DFT results

Task: estimate the HSE06 hybrid DFT result for an O self-interstitial (O(i)) in trigonal B2BiFO4 [P3_2, No. 145].
Answer: transition level above valence band (+2/+1) 0.68 eV, transition level below conduction band (+2/+1) 5.27 eV, transition level above valence band (+1/0) 1.24 eV, transition level below conduction band (+1/0) 4.71 eV, transition level above valence band (0/-2) 3.22 eV and transition level below conduction band (0/-2) 2.73 eV

Q: What does PBE0 give for the N–Ga complex (N(O)–Ga(Al)) in α-Al2O3 (remark: Ga_Al–N_O(+4) may not be converged)?
A: The transition level above valence band (+4/+3) is 0.65 eV.

Task: estimate the r2SCAN+rVV10 with HSE06 band edges result for a vacant H site (Va(H)) in monoclinic C8H12Br2O4 [P2_1/c, No. 14] (crystallographic site 4e, x/a = 0.31, y/b = 0.06, z/c = 0.48).
Answer: transition level above valence band (+1/0) 1.32 eV, transition level below conduction band (+1/0) 4.36 eV, transition level above valence band (0/-1) 3.04 eV and transition level below conduction band (0/-1) 2.65 eV

Task: estimate the r2SCAN with HSE06 band edges result for interstitial F in diamond cubic Si [Fd-3m].
Answer: transition level above valence band (+1/-1) 0.88 eV and transition level below conduction band (+1/-1) 0.27 eV

Q: What does DD-RSH-CAM give for an Al dopant on a Be site (Al(Be)) in tetragonal Ag2BeS4Si [I-4, No. 82]?
A: The transition level above valence band (+1/-1) is 3.51 eV and the transition level below conduction band (+1/-1) is 0.42 eV.

Task: estimate the HSE06 hybrid DFT result for an Al dopant on a Zn site (Al(Zn)) in tetragonal BaFPZn [P4/nmm, No. 129] (remark: further charges may be stable).
Answer: transition level above valence band (+1/0) 1.21 eV and transition level below conduction band (+1/0) 0.01 eV

Task: estimate the HSE06 hybrid DFT result for a Sn dopant on a Ga site (Sn(Ga)) in orthorhombic F5GaMg [C222_1, No. 20].
Answer: transition level above valence band (+1/0) 6.16 eV, transition level below conduction band (+1/0) 2.18 eV, transition level above valence band (0/-1) 6.32 eV and transition level below conduction band (0/-1) 2.01 eV

Task: estimate the HSE06 hybrid DFT result for the vacancy–C complex (Va(O)–C(O)) in alpha-quartz O2Si (remark: C_O–v_O(+2) has rearranged away from the named sites; the host may rearrange around C_O–v_O(+2); a lower state of C_O–v_O(+2) may be missing; C_O–v_O(+2) may not be converged; C_O–v_O(+1) has rearranged away from the named sites).
Answer: transition level above valence band (+2/+1) 1.07 eV and transition level below conduction band (+2/+1) 6.71 eV

Q: What does r2SCAN with HSE06 band edges give for S on the B site (S(B)) in tetragonal Ag2BGaS4 [I-4, No. 82]?
A: The transition level above valence band (0/-1) is 1.00 eV, the transition level below conduction band (0/-1) is 1.82 eV, the transition level above valence band (-1/-2) is 1.91 eV, the transition level below conduction band (-1/-2) is 0.91 eV, the transition level above valence band (-2/-3) is 2.12 eV and the transition level below conduction band (-2/-3) is 0.70 eV.

Task: estimate the r2SCAN with HSE06 band edges result for Mg on the Ti site (Mg(Ti)) in monoclinic MgO10P2Ti2 [P2_1/c, No. 14].
Answer: transition level above valence band (-1/-2) 2.18 eV and transition level below conduction band (-1/-2) 2.89 eV

Task: estimate the r2SCAN+rVV10 with HSE06 band edges result for S vacancy in Ba2GeS4 [Pnma] (site 4c at 0.19 0.25 0.41) (remark: further charges may be stable; The perfect crystal gains by a distortion that a defect or a carrier set off in another calculation, so it is probably unstable at 0 K, and these numbers are for the undistorted form; From another starting structure this defect rearranged the whole cell, so a lower form exists, its energies are upper limits, and its levels may be wrong).
Answer: transition level above valence band (+2/+1) 1.18 eV, transition level below conduction band (+2/+1) 2.19 eV, transition level above valence band (+1/0) 1.26 eV and transition level below conduction band (+1/0) 2.11 eV

Task: estimate the HSE06 hybrid DFT result for a Mg dopant on a Zr site (Mg(Zr)) in monoclinic HfO4Zr [P2_1, No. 4] (remark: further charges may be stable).
Answer: transition level above valence band (0/-2) 1.38 eV and transition level below conduction band (0/-2) 4.36 eV

Q: What does HSE06 hybrid DFT give for an Al dopant on a Sn site (Al(Sn)) in chalcopyrite As2BeSn?
A: The transition level above valence band (0/-1) is 0.03 eV and the transition level below conduction band (0/-1) is 1.31 eV.

Task: estimate the DD-RSH-CAM result for N on the F site (N(F)) in cubic FNSr2 [Fd-3m, No. 227] (remark: further charges may be stable).
Answer: transition level above valence band (0/-1) 1.36 eV, transition level below conduction band (0/-1) 1.93 eV, transition level above valence band (-1/-2) 2.01 eV and transition level below conduction band (-1/-2) 1.29 eV

Task: estimate the DD-RSH-CAM result for a vacant As site (Va(As)) in monoclinic As3Mg2PSn2 [C2, No. 5] (position 2a, x/a = 0, y/b = 0.26, z/c = 0).
Answer: transition level above valence band (+1/0) 0.71 eV, transition level below conduction band (+1/0) 0.93 eV, transition level above valence band (0/-1) 0.97 eV and transition level below conduction band (0/-1) 0.68 eV

Task: estimate the HSE06 hybrid DFT result for V on Y's site in YSi3N5 [P212121].
Answer: transition level above valence band (-1/-2) 4.82 eV and transition level below conduction band (-1/-2) 0.32 eV

Task: estimate the HSE06 hybrid DFT result for interstitial Se in MgAl2Se4 [R-3m] (remark: further charges may be stable).
Answer: transition level above valence band (0/-2) 1.56 eV and transition level below conduction band (0/-2) 0.52 eV

Task: estimate the HSE06 hybrid DFT result for F on O's site in C4H8Li2O8 [P-1] (site 2i at 0.34 0.23 0.47).
Answer: transition level above valence band (+1/-1) 4.16 eV and transition level below conduction band (+1/-1) 2.29 eV

Q: What does r2SCAN with HSE06 band edges give for interstitial C in Al7BN8 [Cm]?
A: The transition level above valence band (+1/0) is 2.59 eV, the transition level below conduction band (+1/0) is 2.49 eV, the transition level above valence band (0/-1) is 3.56 eV, the transition level below conduction band (0/-1) is 1.52 eV, the transition level above valence band (-1/-2) is 3.93 eV and the transition level below conduction band (-1/-2) is 1.16 eV.

Task: estimate the r2SCAN with HSE06 band edges result for Bi on Ba's site in Ba2BiSbO6 [C2/m] (remark: further charges may be stable).
Answer: transition level above valence band (+1/0) 2.04 eV and transition level below conduction band (+1/0) 0.77 eV

Task: estimate the r2SCAN with HSE06 band edges result for a La dopant on a Hg site (La(Hg)) in tetragonal Cu2HgS4Sn [I-42m, No. 121].
Answer: transition level above valence band (+1/0) 0.69 eV and transition level below conduction band (+1/0) 0.00 eV

Task: estimate the HSE06 hybrid DFT result for a P dopant on a Si site (P(Si)) in tetragonal Ag2BeSe4Si [I-4, No. 82].
Answer: transition level above valence band (+1/0) 1.61 eV, transition level below conduction band (+1/0) 0.83 eV, transition level above valence band (0/-1) 1.85 eV and transition level below conduction band (0/-1) 0.59 eV

Task: estimate the r2SCAN with HSE06 band edges result for a Co dopant on a Si site (Co(Si)) in orthorhombic Ba5N6Si2 [P2_12_12_1, No. 19] (position 4a, x/a = 0.19, y/b = 0.63, z/c = 0.81) (remark: further charges may be stable).
Answer: transition level above valence band (+2/+1) 0.55 eV, transition level below conduction band (+2/+1) 1.92 eV, transition level above valence band (+1/0) 1.22 eV, transition level below conduction band (+1/0) 1.25 eV, transition level above valence band (0/-1) 1.55 eV and transition level below conduction band (0/-1) 0.93 eV

Task: estimate the DD-RSH-CAM result for interstitial Te in TeSe2 [R-3m] (remark: further charges may be stable).
Answer: transition level above valence band (+1/0) 0.34 eV and transition level below conduction band (+1/0) 0.00 eV

Q: What does r2SCAN with HSE06 band edges give for O on the F site (O(F)) in topaz-type Al2F2GeO4 (remark: further charges may be stable)?
A: The transition level above valence band (0/-1) is 2.83 eV and the transition level below conduction band (0/-1) is 3.64 eV.

Q: What does r2SCAN with HSE06 band edges give for a Cl dopant on an O site (Cl(O)) in monoclinic As8HfO18 [C2/c, No. 15] (Wyckoff site 8f, x = 0.2, y = 0.44, z = 0.56)?
A: The transition level above valence band (+1/-1) is 2.37 eV and the transition level below conduction band (+1/-1) is 2.78 eV.

Q: What does r2SCAN with HSE06 band edges give for a F dopant on an O site (F(O)) in trigonal AgAsO6Te [P-31c, No. 163] (remark: further charges may be stable)?
A: The transition level above valence band (+1/-1) is 1.63 eV and the transition level below conduction band (+1/-1) is 0.48 eV.

Task: estimate the HSE06 hybrid DFT result for a vacant F site (Va(F)) in monoclinic FHfKS2 [P2_1/m, No. 11] (remark: further charges may be stable).
Answer: transition level above valence band (+1/0) 2.67 eV and transition level below conduction band (+1/0) 0.08 eV

Q: What does DD-RSH-CAM give for In on the Ra site (In(Ra)) in orthorhombic In2O5Ra2 [Ima2, No. 46]?
A: The transition level above valence band (+1/0) is 2.83 eV and the transition level below conduction band (+1/0) is 0.01 eV.

Q: What does HSE06 hybrid DFT give for a C dopant on a N site (C(N)) in monoclinic Ba2LiN4Re [P2_1/m, No. 11] (crystallographic site 2e, x/a = 0.38, y/b = 0.25, z/c = 0.63)?
A: The transition level above valence band (0/-1) is 1.26 eV and the transition level below conduction band (0/-1) is 1.56 eV.

Q: What does r2SCAN with HSE06 band edges give for an Er atom occupying a Cu lattice site in wurtzstannite CZTS (remark: further charges may be stable; 4f levels left out)?
A: The transition level above valence band (+2/0) is 0.61 eV and the transition level below conduction band (+2/0) is 0.61 eV.

Task: estimate the HSE06 hybrid DFT result for a vacant Nb site (Va(Nb)) in Aurivillius-phase Bi2Nb2O9Sr [Cmc2_1, No. 36].
Answer: transition level above valence band (+1/0) 0.95 eV, transition level below conduction band (+1/0) 2.69 eV, transition level above valence band (0/-1) 1.45 eV, transition level below conduction band (0/-1) 2.18 eV, transition level above valence band (-1/-2) 1.69 eV and transition level below conduction band (-1/-2) 1.95 eV